Simulation summary

We ran DFT-r2SCAN on Rh (space group Fm-3m) (under uniaxial strain perpendicular to (110), in-plane lattice parameters fixed) and found that its small-strain longitudinal modulus is 521 GPa.
We ran DFT-r2SCAN on W on C's site in Si2CN4 (space group Aea2) (remark: the spin is unsure) and found that its number of unpaired electrons in the +2 charge state is 0.0, its number of unpaired electrons in the +1 charge state is 1, its number of unpaired electrons in the 0 charge state is 0.0, its number of unpaired electrons in the -1 charge state is 1, its number of unpaired electrons in the -2 charge state is 0.0 and its number of unpaired electrons in the -3 charge state is 1.
When an ordered monolayer of the carboxylic acid C12H24O3 (R-COOH → RCOO* + ½ H2, R = 11-hydroxyundecyl) on bare Al(111) surface (packing density 3.63 molecules/nm², 1 per supercell) is calculated with optB88-vdW on rev-vdW-DF2 geometries (remark: not checked against measurements; a thicker slab binds a little more weakly), the monolayer formation energy per molecule from the uncoated substrate and the vapor (negative values favorable) is -3.21 eV.
We ran DFT-r2SCAN on a Ga atom (bonded to 4 O; 3.18 Å from the defect) at interstitial H (charge +1; as a hydroxyl; nearest metals Ga at 2.3 Å, Ga at 2.8 Å, Ga at 2.9 Å, Zn at 2.9 Å and Ga at 3.1 Å) in non-crystalline Ga-Zn oxide of metal composition Ga:Zn = 5:1 (remark: such values missed their lab check; a learned potential made the glass) and found that its gallium-71 quadrupolar coupling C_Q is -20.2 MHz and its electric-field-gradient (EFG) asymmetry η is 0.37.
When the reaction SiCl4(g) → SiCl3* + Cl* (dissociative adsorption) at the two atoms of one dimer (bare Si and bare Si) on otherwise H-covered 2×1 surface of 3C-SiC(001) (periodic surface cell, 1.52 nm²) is calculated with r²SCAN+rVV10 (remark: not checked against measurements), the pre-reaction adsorption energy, negative when bound is -0.42 eV and the energy change on going from the separated reactants to the product is -2.87 eV.
When wurtzite AlN doped with 8.33% Fe on the cation sites (fully relaxed Al44Fe4N48 supercell, one special quasi-random structure) is calculated with DFT-r2SCAN, the ε11^S (static, ⊥ c) is 8.28 and the low-frequency dielectric constant for E ∥ c, clamped cell is 9.80.
We ran rev-vdW-DF2 on the band of the Si-Cl stretch of Cl bonded to Si (mixed with the Ru-Si stretch of Si bonded to three Cl and Ru; one mode per cell) at the reacting site after the step SiCl4 → SiCl3* + Cl* on bare Ru(0001) (1.0 nm² cell) (remark: not checked against measurements; the product may have lower forms) and found that its absolute IR intensity A per cell (E-field perpendicular to the surface) is 66 km/mol.
When an O atom (bonded to 2 Ga and 1 Zn; 3.64 Å from the defect) at an O vacancy with one H 2.3 Å away (charge -1; as H on metal; the missing O was bonded to 2 Ga and 1 Zn; the metals nearest to the vacant site are Ga at 1.6 Å, Ga at 1.8 Å, Zn at 2.5 Å, Zn at 2.9 Å and Zn at 3.3 Å) in non-crystalline Ga-Zn oxide of metal composition Ga:Zn = 1:5 is calculated with HSE06 on r²SCAN geometries (remark: such values missed their lab check; a learned potential made the glass; metals trap two of the electrons, and in HSE06 such forms are almost never as stable as charge +1), the C_Q (e²qQ/h) of ¹⁷O is 5.29 MHz.
We ran r²SCAN+rVV10 on the band of the Al-O stretch of OH bonded to Al (one mode per cell) at the reacting site before the step O-H* + SiMe3(NMe2) → O-SiMe3* + HNMe2 on hydroxylated α-Al2O3(1-102), with 4.1 terminal OH and 4.1 bridging OH per nm² (1.2 nm² cell) (remark: not checked against measurements) and found that its absolute IR intensity A per cell (E-field perpendicular to the surface) is 32 km/mol.
When calcium replacing gallium adjacent to germanium replacing gallium in beta-Ga2O3 (charge +1, spin 1/2, on the Ga site with 4 O at a mean 1.84 Å and the Ga site with 6 O at a mean 2.00 Å, about C1 symmetry, nucleus: Ga with 6 O at 1.94 to 2.09 Å, 4.4 Å from the atom with the most spin) is calculated with PBEsol on HSE06 geometries (remark: the isotropic part lacks core polarization), the isotropic hf interaction constant a of ⁶⁹Ga is -11.4 MHz and the ⁶⁹Ga anisotropic hyperfine parameter b (A∥ = a + 2b) is 0.72 MHz.
When a freestanding ZrO2 membrane with (001) faces and 6 cation layers, derived from the polar oIII polymorph (Pca2_1) (polar axis along c, 1×2 supercell (53 Å²) with 2 OH⁻ adsorbed on the positive surface and 2 H⁺ on the negative, 1 Ce substituting for Zr in the positive surface's outermost cation layer) is calculated with r²SCAN on r²SCAN+rVV10 geometries (remark: not checked against measurements; sensitive to the arrangement of H), the vacuum-level offset of the doped film minus that of the undoped film (positively polarized surface relative to negatively polarized surface) is 0.01 eV.
When boron replacing aluminum adjacent to boron replacing aluminum in AlN (charge -1, spin 1/2, about C1 symmetry, nucleus: B with 3 N at 1.58 to 1.59 Å, part of the defect and with the most spin) is calculated with r²SCAN on HSE06 geometries (remark: this charge is never the stable one), the nuclear quadrupole coupling constant of ¹¹B is 0.08 MHz and the atomic spin population (Voronoi partitioning) is 0.477 electrons.
We ran rev-vdW-DF2//r²SCAN+rVV10 on the ligand transfer F* + B(OCH3)3 → OCH3* + BF(OCH3)2, which hands OCH3 to a top Zn atom (originally bonded to 4 F and 1 O) on fluorinated (10-10) facet of wurtzite-phase ZnO carrying 11.9 F per square nanometre (1.34 nm^2 surface supercell) (remark: r2SCAN+rVV10 missed its lab check on barriers; a higher saddle may lie on the way; a lower path may exist; the saddle covers only part of the step; the surface is metastable, as it has a lower form) and found that its reverse reaction barrier with the products still adsorbed is 0.03 eV.
We ran ωB97M-V/SMD//B3LYP-D4 on the aqueous cleavage of the Si-C bond of Si(OH)F2-CH2SiH3 (a cluster model of SiC or SiCO) by water (helped by NH3) (plus 3 explicit H2O, etchant conc. 1 M, proceeding associatively) (remark: this method missed its lab check; the change with temperature is unreliable) and found that its free energy of activation ΔG_act (80 °C, max. rise from reactants or any prior minimum) is 141.7 kJ/mol and its log10 of the Eyring rate constant per bond (s⁻¹) at 80 °C and 1 M etchant is -8.1.
When near-interface oxygen vacancy in a-ZrO2/a-Al2O3 (0.6 Å into the amorphous ZrO2 from interface 1, total charge 0, reaction: the O vacancy + H2 → 2 H on its cations) is calculated with RPBE (remark: one path at one site in one model; the H2 is bound to the site; an end point may not be fully relaxed; more than one step, with one saddle converged; not checked against measurements), the ETS − EFS is 0.99 eV.
When lithium interstitial at the 90° Shockley partial in Si (space group Fd-3m) (Burgers vector 1/6⟨112⟩, line along ⟨110⟩, glide plane (111), core structure: glide set, with the double-period reconstruction, one defect per 15.4 Å of line) is calculated with HSE06 on r²SCAN geometries (remark: the same calculation in r2SCAN missed its lab check), the dislocation binding energy of the defect with charge +1, positive if attractive is 0.30 eV.
We ran HSE06 on r²SCAN geometries on an O atom (bonded to 1 In, 1 Ga and 1 Zn at 1.82 to 2.11 Å) in a-InGaZnO (In:Ga:Zn = 1:4:1) (pristine structure from quench run 4) (remark: such values missed their lab check; a learned potential made the glass) and found that its C_Q (e²qQ/h) of ¹⁷O is 6.46 MHz.
When w-ZnO with 2.08% S on the anion sublattice (σ = 0, Zn48O47S cell, lowest unconstrained +P → −P path found for 48 f.u.) is calculated with DFT-PBEsol (remark: not checked against measurements), the ferroelectric switching energy barrier is 56.0 meV per formula unit.
We ran DFT-r2SCAN on C on Ge's site next to P on Ge's site in diamond-cubic Ge (space group Fd-3m) (net spin 0 μB at charge +1 and 1 μB at charge 0) (remark: a lower electronic state was found; the pair isn't bound at some charges; such values missed their lab check) and found that its ΔE_rel at q = +1, initial geometry q = 0 is 0.56 eV.
We ran r²SCAN+rVV10 on Sr/Nb co-doped orthorhombic Pbcn HfO2 with 3.12% Sr and 6.25% Nb on the cation sites (fully relaxed Hf29Nb2SrO64 supercell, one special quasi-random structure) and found that its Bader charge of Nb (average) is 2.90 e, its Bader charge of Hf (average) is 2.73 e, its Bader charge of Sr (average) is 1.60 e and its Bader charge of O (average) is -1.35 e.
When the reaction Ge-Ge + H2S → Ge-SH + H-Ge of one molecule with one Ge-Ge bond in amorphous GeSe (at one 2.59 Å bond picked for a low transition state, with the attacked Ge bonded to 3 Se and 1 Ge, and the leaving Ge to 2 Se and 2 Ge at angles of 95°, 100° and 168° to the bond) is calculated with r²SCAN on r²SCAN+rVV10 geometries (remark: barely checked against measurements; a learned potential made the glass; other bonds change too; probably about 0.2 eV too low, to judge by coupled cluster on molecules; a higher saddle may lie on the way), the TS energy (relative to the isolated molecule and bare glass) is 1.49 eV and the barrier to reaction from the molecule's energetically most favourable state beside the bond is 1.05 eV.
When the etch step *Sn + *OH + HBr(g) → *Sn-Br + H2O(g) (HBr turning OH into H2O) on hydroxylated rutile SnO2(110), with 4.7 terminal OH and 4.7 bridging OH per nm² (supercell cross-section 1.29 nm²) is calculated with r²SCAN+rVV10 (remark: not checked against measurements; a higher saddle may lie on the way; a lower path may exist; may be too low, as electrons may enter the slab's coarsely sampled conduction band; sensitive to the slab's thickness; the saddle covers only a later part of the step), the Ea from the start of the path is 0.59 eV.
We ran HISS on interstitially incorporated O close to where an amorphous Al2O3 film meets a single layer of MoS2 (2.1 Å into the amorphous Al2O3 from interface 1, bonded to 1 Al + 1 O at charge +2, bonded to 2 Al + 1 H at charge -2, Fermi level at the VBM of monolayer MoS2, against O2 molecules) (remark: one site in one model; the defect moves or rebonds away from this site; not checked against measurements) and found that its ΔHf (q = -1) is 3.27 eV and its ΔHf (q = -2) is 3.87 eV.
We ran r²SCAN+rVV10 on a C atom (in a molecule with no bond to the surface; bonded to N and 2 C; C-N 1.37 Å, C-C 1.40 to 1.41 Å) of intact adsorbed benzotriazole on α-cristobalite SiO2(101) with 2.4 OSiMe3 and 2.4 OH per nm² (coverage 0.61 per nm²) (remark: one of several forms of this termination) and found that its vertical distance above the highest heavy atom of the adsorbate-free surface is 0.7 Å.
When a surface Ti atom (bonded to 5 O, and to F of the adsorbate; 0.5 Å below the adsorbate-free surface's top heavy atom; one of 2 alike) beside reacted NF3 (split into NO (with O from the slab, with no bond to the surface) and 3 × F (on Ti)) on pristine anatase TiO2(101) (coverage = 0.86/nm2) is calculated with r²SCAN on r²SCAN+rVV10 geometries (remark: other products may be lower), the Ti Bader charge (ground state) is 2.35 e, the net Bader charge of the core-ionized titanium atom, core-hole charge included is 2.16 e and the full span of initial-state Ti 2p3/2 XPS shifts within the set of like atoms (highest − lowest) is 0.14 eV.
When atomic H adsorbed on Ni-terminated δ-Ni2Si(100) (axes b < a < c) precovered with 7.6 CH3 per nm² (1.05 nm² cell) is calculated with optB88-vdW//rev-vdW-DF2 (remark: the same calculation in rev-vdW-DF2 missed its lab check on clean surfaces; the search may have missed a lower arrangement of the layer), the formation energy E_f with respect to gaseous H2 is 0.02 eV and the coverage-induced change in adsorption energy from the clean surface (positive if weaker) is 0.23 eV.
When Au on Mg's site in MgO (space group Fm-3m) (charge +2, spin 1/2, about D4h symmetry, nucleus: Mg with 6 O at 2.04 to 2.11 Å, 4.29 Å from the atom with the most spin, mean of 2 alike) is calculated with PBEsol on HSE06 geometries (remark: the isotropic part lacks core polarization), the ²⁵Mg isotropic hyperfine coupling constant is -3.37 MHz and the anisotropic ²⁵Mg hyperfine coupling constant b (A∥ = a + 2b) is -0.67 MHz.
When the product complex of the gas-phase protolysis TaCp(CO)4 + N2H4 → Ta(NH2NH)(CO)4 + CpH (total electron spin 0) is calculated with PBE0-D3(BJ)//ωB97X-D3(BJ) (remark: not checked against measurements), the enthalpy minus the summed enthalpies of the isolated reactants, all at 298 K is 94.5 kJ/mol.
We ran PBE0-D3(BJ)//ωB97X-D3(BJ) on the gas-phase dissociative electron attachment e⁻ + Cu(dmae)2 → Cu(dmae)⁻ + dmae (dmae: 2-dimethylaminoethoxo) (remark: not checked against measurements) and found that its thermochemical onset at 0 K is 3.08 eV.
We ran DFT-HSE06 on vanadium replacing zirconium in monoclinic ZrO2 (space group P2_1/c) (charge -2, spin 3/2, about C1 symmetry, nucleus: O with 3 Zr at 2.08 to 2.15 Å, 2.71 Å from the atom with the most spin) and found that its ¹⁷O HFC principal value Aii (lowest in magnitude) is -5.78 MHz, its principal component of A(¹⁷O) with the second-largest magnitude is -5.93 MHz, its ¹⁷O principal hyperfine coupling constant (largest in magnitude) is -8.87 MHz and its core correction A1c to the ¹⁷O Fermi-contact hyperfine coupling is 0.53 MHz.
When a C atom (bonded to 2 C and 2 Co) of intact adsorbed dicobalt hexacarbonyl tert-butylacetylene on TaN(100) (cubic, clean, distorted) (coverage = 0.65/nm2) is calculated with r²SCAN ΔSCF on r²SCAN+rVV10 geometries (remark: its lab check passed, but had no case like this; the thin slab distorts; the surface is metastable, as it has a lower form; a lower magnetic state wasn't used; partly dissociated, with a bond stretched by over 18%; the slab is probably too thin, so it may be 0.4 eV off), the C 1s BE (vs. EF, one-point calibration to experiment) is 283.71 eV.
When a short-circuited W(110)/Hf0.5Zr0.5O2(001)/W(110) capacitor with a polar Pca2_1 film (8 cation planes thick, ordered alloy, bcc W strained to fit the film, single domain, polarization counted from cubic fluorite, with Ga in place of all the outermost cations and 1/2 O removed for each outermost cation at its top interface, polarized toward the top interface) is calculated with r²SCAN+rVV10 (remark: not checked against measurements; an interface reacted), the zero-field OOP polarization of the mid-film geometry (ref. cubic fluorite) is 57.4 μC cm⁻², the mid-film electric displacement is 58.2 μC cm⁻² and the perpendicular strain ε⊥ at the centre of the film, measured from bulk with the same in-plane lattice is -0.1 %.